{"compound": "Tl2Pb2S3", "space_group": "C2/m", "system": "+2% biaxial strain in the (001) plane", "method": "HSE06", "calculated band gap [eV]": 0.88}